Calculated properties

According to PBEsol, AgKTe (space group P4/nmm, #129) has an elastic Debye temperature θD of 164.4 K.